Task: estimate the HSE result for SnCdS2 (space group C2) (remark: doubtful: it includes the strain energy of another functional's geometry).
Answer: E_f -0.49 eV atom⁻¹

Q: What does MACE-MPA-0 (machine-learned potential) give for SnIn2Ag2Sb (space group P-4m2, no. 115)?
A: The average volume per atom is 26.2 A^3/atom.

Task: estimate the GGA-PBEsol result for RuLaBa2O6 (space group P-1, no. 2) (under 4 GPa pressure) (remark: not the ground state).
Answer: magnetic moment 0.30 μB per atom

Task: estimate the HSE result for Zn3Pd2NiSc6 (space group Cmmm, no. 65).
Answer: polycrystalline longitudinal sound velocity 5.356 km/s, isotropic aggregate V_S 3.015 km/s and elastic-constant Debye temperature T_D 380.5 K

Q: What does r2SCAN+rVV10 give for BSe (space group R-3m, no. 166)?
A: The lattice parameter a is 3.257 angstrom, the cell parameter along the c axis is 21.25 angstrom, the crystallographic density D_x is 4.583 g cm⁻³, the average nearest-neighbour interatomic distance is 1.888 angstrom and the smallest separation between any boron atom and another atom is 1.682 angstrom.

Task: estimate the rev-vdW-DF2 result for Zr2TiN (space group Immm, no. 71) (remark: doubtful: it includes the strain energy of another functional's geometry).
Answer: E_f -1.03 eV atom⁻¹

Q: What does HSE give for CuPtLa2N (space group P4/mmm, no. 123) (remark: without LO-TO splitting)?
A: The maximum zone-center phonon frequency (no LO-TO splitting) is 657 1/cm.

Task: estimate the HSE result for ZnK2O2 (space group I4/mmm, no. 139).
Answer: calculated bandgap energy 3.46 eV

Task: estimate the DFT-LDA result for Al3In2P5 (space group I-4m2, no. 119).
Answer: harmonic mean of the directional hole effective masses 0.281 m_0, arithmetic mean of the Voigt and Reuss shear moduli 41.97 GPa, Hill-averaged Young's modulus 107.5 GPa, elastic constant C11 146.7 GPa and elastic constant C12 36.22 GPa

Q: What does HSE12 give for Al3NiCoRu (space group P4mm, no. 99) (+1% (001) biaxial strain)?
A: The average volume per atom is 12.2 A^3/atom.

Task: estimate the PET-MAD-S 1.6 (machine-learned potential) result for Ga2S2Te (space group Cc, no. 9) (under uniaxial strain of +1.5% in the [100] direction).
Answer: wavenumber of the lowest-lying optical phonon at the Brillouin zone centre (negative if imaginary) 55.37 1/cm

Task: estimate the r²SCAN result for In5GaAs3PSb2 (space group P1) (+2.4% biaxial strain in the (010) plane).
Answer: average volume per atom 29.7 A^3/atom

Q: What does GGA-PBEsol give for BiHfLaO6 (space group P312, no. 149)?
A: The wavenumber of the lowest-lying optical phonon at the Brillouin zone centre (negative if imaginary) is 71.29 1/cm, the mean clamped-ion dielectric constant is 4.912, the n_avg (long-wavelength limit, mean over directions) is 2.216 and the n_e − n_o is -0.276.

Q: What does TM give for YCsSTe (space group R3m, no. 160)?
A: The effective mass of electrons is 0.46 m_0.

Q: What does GGA-PBEsol give for ScCsSe2 (space group R-3m, no. 166)?
A: The wavenumber of the lowest-lying optical phonon at the Brillouin zone centre (negative if imaginary) is 62.19 1/cm, the mean clamped-ion dielectric constant is 6.963, the average κ_L at 300 K is 2.603 W/m·K, the lattice thermal conductivity perpendicular to the c axis at 300 K is 2.874 W/m·K, the κ_L,c(300 K) is 2.062 W/m·K and the κ_l,avg (300 K, no isotope scattering) is 2.621 W/m·K.

Q: What does OFR2 give for α′-InAg3?
A: The DOS near E_F (about ±0.2 eV) is 0.296 states/eV per atom and the ⟨v_F⟩ is 12.28 10⁵ m/s.

Q: What does HSE give for InAl3N2P2 (space group P3m1)?
A: The wavenumber of the lowest-lying optical phonon at the Brillouin zone centre (negative if imaginary) is 78.60 1/cm.

Task: estimate the HSE result for Ru5Ni (space group P-6m2) (at 20 GPa).
Answer: DOS near E_F (about ±0.2 eV) 0.636 states/eV per atom

Task: estimate the GGA-PBEsol result for PtCoNi2Si2 (space group P4mm).
Answer: elastic constant C33 393.1 GPa, elastic constant C44 67.92 GPa, Poisson's ratio ν_H in the Hill approximation 0.362, polycrystalline longitudinal sound velocity 5.658 km/s, isotropic aggregate V_S 2.628 km/s and elastic-constant Debye temperature T_D 387.3 K

Task: estimate the MACE-MPA-0 (machine-learned potential) result for NaCd2GaO4 (space group I-42m) (remark: without LO-TO splitting).
Answer: maximum zone-center phonon frequency (no LO-TO splitting) 589 1/cm

Task: estimate the r2SCAN+D4 result for MgGaAlSeSTe2 (space group P1) (+1.5% biaxial strain in the (010) plane).
Answer: calculated minimum vertical band gap 2.363 eV

Q: What does r²SCAN give for NbSb4 (space group C2/c)?
A: The DOS near E_F (about ±0.2 eV) is 0.473 states/eV per atom.

Task: estimate the r²SCAN result for AlMo (space group P4/nmm, no. 129).
Answer: crystallographic density D_x 6.703 g cm⁻³, average nearest-neighbour interatomic distance 2.687 angstrom, lattice parameter a 3.214 angstrom, cell parameter along the c axis 5.896 angstrom and average distance from the Mo site to its 14 nearest neighbors 2.878 angstrom

Q: What does EAM (force field) give for W5Ta2 (space group R-3m, no. 166)?
A: The arithmetic mean of the Voigt and Reuss shear moduli is 127.1 GPa, the Hill-averaged Young's modulus is 330.1 GPa, the elastic constant C11 is 449.4 GPa, the elastic constant C12 is 191.0 GPa, the elastic constant C13 is 181.2 GPa and the elastic constant C33 is 455.8 GPa.